Crystal; Space group; System; Method; Remark; Result
TaHf₃N₄; Pmm2, no. 25; ε_[100] = +1.5%, uniaxial; DFT (LDA); -; near-Fermi-level density of states (DOS, window half-width ≈ 0.2 eV) 0.316 states/eV per atom
ZnMnTe₂; P4̄m2, no. 115; -; hybrid DFT (HSE06); -; total magnetic moment per atom 0.00 μ_B/atom
Al₉RhMo₂; P312, no. 149; -; hybrid DFT (HSE06); -; formation energy from the elements -0.34 eV/atom
ordered Cd₀.₅Mg₀.₅S₀.₅Se₀.₅; P3m1, no. 156; -; DFT-PBEsol; -; formation energy from the elements -0.94 eV/atom
YBr₃; C2/m, no. 12; -; HSE06+D3; -; frequency of the highest optical mode at Γ in the computed cell 222.0 1/cm
Ti₃Si; Cmcm, no. 63; -; mBEEF; -; mean atomic volume 15.4 Å3/atom
In₂S₃; Imm2, no. 44; ε_[100] = +2%, uniaxial; DFT (r2SCAN); -; "E(ε) − E(0) 1.984 meV atom⁻¹; σ (uniaxial, tension positive) 1.205 GPa"
ordered Cs₀.₅K₀.₅Br; R3̄m, no. 166; at 2 gigapascals; DFT-PBEsol; -; lowest Γ-point phonon frequency excluding acoustic modes (imaginary reported as negative) 73.92 1/cm
InAl4N3As2; R3m; on the lattice of InGa4N3As2; DFT-PBEsol; -; lowest Γ-point phonon frequency excluding acoustic modes (imaginary reported as negative) 46.59 1/cm
OsKCsO₄; I4̄, no. 82; -; MACE-MPA-0 (machine-learned potential); -; "elastic stiffness constant C44 1.29 GPa; νH 0.414; polycrystalline P-wave velocity 2.456 km/s; vt (polycrystal) 0.939 km/s; θD from elastic constants 106.0 K"
CuAgCdSnS2Se2; P1; -; PET-OMat-S (machine-learned potential); -; "GH 17.45 GPa; modulus of elasticity (Hill average) 47.10 GPa; frequency of the highest optical mode at Γ in the computed cell 299.1 1/cm; mixing enthalpy with respect to C2 Ag₂CdSnS₂Se₂ and C2 Cu₂CdSnS₂Se₂ -0.757 meV atom⁻¹; νH 0.349; polycrystalline P-wave velocity 3.821 km/s"
AlZnRh₂; Fm3̄m, no. 225; ε_[001] = +2%, uniaxial; MACE-MPA-0 (machine-learned potential); -; "E(ε) − E(0) 3.276 meV atom⁻¹; σ (uniaxial, tension positive) 3.703 GPa"
chalcopyrite SnMgP₂; -; ε = +3.6% along [110], all other strain components zero; DFT-PBEsol; -; "E(ε) − E(0) 9.479 meV atom⁻¹; σ (uniaxial, tension positive) 3.321 GPa"
YPt2Cu; I4/mmm; -; DFT (r2SCAN); -; "phonon resistivity ρph perpendicular to c at T = 300 K 10.19 μΩ·cm; c-axis ρe-ph at 300 K 10.40 μΩ·cm; electron-phonon mass enhancement parameter λ 0.210; electronic mean free path ℓ at 300 K 15.63 nm"
InHgI; F4̄3m, no. 216; -; vdW-DF2; without LO-TO splitting; ω_max(Γ) 53 1/cm
CaHOAt; C2/m; -; AM05; -; mean atomic volume 22.2 Å3/atom